formula & system & functional & remark & result \\
\hline
Zn_4/ML-WSe$_{2}$ (ML = monolayer) & lowest form found, unreacted with the surface & r²SCAN+rVV10 & this method missed its lab check & binding energy per atom against isolated adatoms (positive if bound) 0.32 eV; energy to detach one atom as an isolated adatom 0.51 eV; energy per atom relative to the bulk metal 1.19 eV; binding energy per atom against free atoms (positive if bound) 0.50 eV; energy to split into adsorbed clusters of 2 and 2 atoms 0.87 eV \\
Ir_5 on monolayer h-BN & lowest form found, unreacted with the surface & rev-vdW-DF2 & the same calculation in r2SCAN+rVV10 missed its lab check & binding energy per atom against isolated adatoms (positive if bound) 3.26 eV; energy to detach one atom as an isolated adatom 3.75 eV; energy per atom relative to the bulk metal 3.44 eV; binding energy per atom against free atoms (positive if bound) 4.27 eV; energy to split into adsorbed clusters of 3 and 2 atoms 4.55 eV \\